First-principles data

Calculations on neutral C at an interstitial site in strontium silver germanide (Sr2AgGe2) [C2/m] (30-atom supercell, referenced to the pure elements) with PET-OMAD-S (machine-learned potential) yield a formation energy E_f of 1.77 eV.
Calculations on neutral In on the Se site (site 7 of 8) in indium gallium selenide (In7GaSe8) [P3m1] (48-atom supercell, referenced to the pure elements) with HSE06+D3(BJ) (remark: doubtful: it includes the strain energy of another functional's geometry) yield a formation energy E_f of 3.55 eV.
With DFT-PBEsol, we obtain for neutral Al on the Fe site in intermetallic WFe4Al [F-43m] (24-atom supercell, referenced to the pure elements) a formation energy E_f of -0.18 eV.
With DFT-PBEsol, we obtain for a neutral O interstitial in Mg4O8SiSn [C2/m] (28-atom supercell, referenced to the pure elements) a formation energy E_f of 1.32 eV.
With OFR2, we obtain for neutral B at an interstitial site in lanthanum gold aluminum silicide (La2Au3Al4Si2) [Cmmm] (33-atom supercell, referenced to the pure elements) (remark: doubtful: it includes the strain energy of another functional's geometry) a formation energy E_f of 1.32 eV.
With DFT-PBEsol, we obtain for a neutral Nb vacancy in Cs2NbBr2I4 [I4/mmm] (36-atom cell, from the pure elements) a formation energy E_f of 3.78 eV.
With r2SCAN+SOC, we obtain for neutral He at an interstitial site in tantalum bismuth oxide (TaBi6O12) [R-3] (38-atom supercell, referenced to the pure elements) (remark: doubtful: it includes the strain energy of another functional's geometry) a formation energy E_f of 0.26 eV.
Calculations on a neutral Zn vacancy defect (site 2 of 2) in intermetallic Ag12Zn3Ga [P4/mmm] (32-atom supercell, referenced to the pure elements) with PET-OMat-S (machine-learned potential) yield a formation energy E_f of 0.79 eV.